Simulation summary

Formula  Space group  Theory  Remark  Frequency of the highest optical mode at Γ with LO–TO splitting [cm⁻¹]
spinel Fe$_{2}$O$_{4}$Zn  Fd-3m, No. 227  r2SCAN+D3  with HSE06's ε∞  661
AlCNb$_{2}$ MAX phase  P6$_{3}$/mmc, No. 194  PBE+D3  the same as without the splitting, since it is a metal in PBE+D3  651
2H-SnS2  P-3m1  RPBE  it relaxed far from the starting structure  336
trigonal F$_{6}$Rb$_{2}$Zr  P-3m1, No. 164  DFT (r2SCAN)  -  582
cubic Cl$_{6}$Cs$_{2}$FeNa  -  BLYP  -  250
GdFeO3  Pnma  PBE0  -  667
rutile F$_{2}$Mn  P4$_{2}$/mnm, No. 136  revPBE  -  433
T′-phase Nd2CuO4  -  r2SCAN+U, harmonic  with Born charges and ε∞ in PBEsol+U  566